Calculated properties

## clean (111) surface of copper, Ge atom (in Ge2H5; bonded to 2 H and Ge, and to 3 Cu of the surface) of reacted Ge2H6 (split into Ge2H5 (on Cu) and H (on Cu)), at a coverage of 1.14/nm²
RPBE ΔSCF on r²SCAN+rVV10 geometries results
remark: not checked against measurements; a 3p hole stands in for the 3d one; other products may be lower
Ge 3d5/2 CLS (reference: Ge bonded to 3 H and Ge in Ge2H6 gas, adsorbate-free surface WF added): -2.32 eV

## reaction Ti(CH3CH(CH2)CH3)(N(CH3)2)2Cl* + H* → Ti(N(CH3)2)2Cl* + CH3CH(CH3)CH3* on Al-terminated γ-TiAl(110)
r²SCAN+rVV10//rev-vdW-DF2 results
remark: the same calculation in rev-vdW-DF2 missed its lab check; the slab's lower magnetic state isn't used
reaction barrier referenced to the separately adsorbed reactants: 0.97 eV

## single interstitial Cu atom in a-HfAl2O5, charge state q = +2, electron chemical potential at midgap, average over the cells' most stable sites
r²SCAN+rVV10 on r²SCAN geometries results
remark: not checked against measurements; a learned potential made the glass; the glass settled further in some cells
solution energy with bulk copper as the reference state: 1.61 eV
E_sol (ref. free Cu atom): -2.53 eV

## ordered Ga0.25Al0.75P (space group P-43m), P-site Bi, atomically ordered alloy
r²SCAN with HSE06 band edges results
remark: such peaks were too low in GaN
PL band maximum ħω_max for radiative capture of a CBM electron in charge state +1: 1.78 eV

## bare Mo(110), reaction MoOCl4 → MoOCl3* + Cl* at a full inhibitor layer of butylphosphonic acid (bound by BuPO3H2 → PC4H10O3* + ½ H2; 5.9 per nm²), less one molecule per cell,, 1.54 nm² cell, gas at 10 Pa
transition-state theory on rev-vdW-DF2//r²SCAN+rVV10 results
remark: not checked against measurements; a product has no bond to the surface, and might desorb; each molecule is taken to wait as the bound ion; from a constrained structure, not a true saddle; the inhibitors move aside, over an unknown barrier; the reference layer relaxed to a lower form; the top may be a constrained point on the way into the layer; with estimated vibrations
log10(k_−1/s⁻¹) for the reverse step at 400 °C: 2.6

## α-Al2O3 (space group R-3c), Al-site vanadium, charge state -1, 3 unpaired electrons, free-carrier scattering neglected, defect concentration 1 × 10²⁰ cm⁻³
HSE06 (partly with r²SCAN force constants) + T-matrix and Boltzmann transport results
remark: the same calculation in r2SCAN missed its lab check on dopants that give free carriers; leaves out scattering by the defect's spin or reorientation
mean rate of pure mass-difference scattering of phonons by defects at 2 THz: 0.063 ns⁻¹
mean rate of pure mass-difference scattering of phonons by defects at 3 THz: 0.38 ns⁻¹
mean rate of pure mass-difference scattering of phonons by defects at 4 THz: 1.6 ns⁻¹
mean rate of pure mass-difference scattering of phonons by defects at 6 THz: 25 ns⁻¹
mean rate of pure mass-difference scattering of phonons by defects at 8 THz: 59 ns⁻¹
mean rate of pure mass-difference scattering of phonons by defects at 12 THz: 29 ns⁻¹

## aqueous cleavage of the Si-O bond of SiH(OSiH3)2-OSiH3 (a cluster model of hydrogen silsesquioxane) by acid hydrolysis with H3O⁺, associative pathway, 3 additional explicit waters, etchant concentration 1 mol/L
PBE0-D3(BJ)/SMD//B3LYP-D4 results
remark: this method missed its lab check; the change with temperature is unreliable; probably too high, as the hydronium must stay beside the bond
decadic logarithm of the Eyring–Polanyi rate per bond in s⁻¹ at 80 °C with etchant at 1 mol dm⁻³: -2.0
decadic logarithm of the Eyring–Polanyi rate per bond in s⁻¹ at 160 °C with etchant at 1 mol dm⁻³: -1.2

## an isolated pair of neutral Li and Re atoms, lowest electronic state found
scalar-relativistic r²SCAN results
highest occupied molecular orbital (HOMO) energy at r = 0.4 Å: -6.37 eV
highest occupied molecular orbital (HOMO) energy at r = 0.45 Å: -6.43 eV
highest occupied molecular orbital (HOMO) energy at r = 0.5 Å: -5.98 eV
highest occupied molecular orbital (HOMO) energy at r = 0.6 Å: -5.45 eV
highest occupied molecular orbital (HOMO) energy at r = 0.7 Å: -5.24 eV
highest occupied molecular orbital (HOMO) energy at r = 0.8 Å: -5.13 eV

## single zinc solute atom on a substitutional site 4.4 Å below the (111) surface of iridium
BEEF-vdW on rescaled rev-vdW-DF2 geometries results
remark: the same calculation in rev-vdW-DF2 missed its lab check on pure metals
E_sub (Zn replacing Ir, solid Zn and Ir as references): 0.15 eV

## Pca2_1 HfO2:Sn with 3.12% Sn on the cation sublattice and 3.12% uncompensated O vacancies on the O sublattice, no applied stress, Hf31SnO62 quasirandom supercell (one configuration), homogeneous reversal via polar-spacer layer interchange
HSE06 on r²SCAN+rVV10 geometries results
remark: not checked against measurements; may be too low, as this method's own top may lie elsewhere; another path to the same state is lower
polarization switching barrier: 46.3 meV per formula unit

## the aqueous cleavage of the Si-N bond of Si(OH)3-NH2 (a cluster model of silicon nitride) by acid hydrolysis with H3O⁺, 1 further explicit water, etchant at 1 mol/L, associative path
PBE0-D3(BJ)/SMD//B3LYP-D4 results
remark: this method missed its lab check; the change with temperature is unreliable; with so few waters the separated reactants lie too high, so the etchant seems too reactive; ωB97M-V's Si-N barriers are far below those from measured etch rates
decadic logarithm of the Eyring–Polanyi rate per bond in s⁻¹ at 80 °C with etchant at 1 mol dm⁻³: 6.8
decadic logarithm of the Eyring–Polanyi rate per bond in s⁻¹ at 160 °C with etchant at 1 mol dm⁻³: 8.0

## non-crystalline In–Ga–Zn oxide with [In]:[Ga]:[Zn] = 5:1:6, In atom (neighbours O at 2.09, 2.09, 2.10, 2.14 and 2.34 Å; nearest metal Zn at 2.90 Å; 2.5 Å from the defect) at an O vacancy (charge +1; the missing O was bonded to 2 In and 2 Zn; nearest metals In at 2.0 Å, Zn at 2.0 Å, In at 2.5 Å, Zn at 2.7 Å and Zn at 3.1 Å)
HSE06 on r²SCAN geometries results
remark: not checked against measurements; a learned potential made the glass; it may ionize in a larger cell; this method's Ga and In couplings were 30 to 70% too small in two measured radicals; the isotropic part lacks core polarization; this form is never the stable one in HSE06
isotropic hyperfine interaction with the indium-115 nucleus: 504 MHz
weakest principal hyperfine coupling to the indium-115 nucleus: 489 MHz
¹¹⁵In A-tensor principal value (middle by absolute value): 491 MHz
¹¹⁵In hyperfine coupling tensor principal component (largest in magnitude): 533 MHz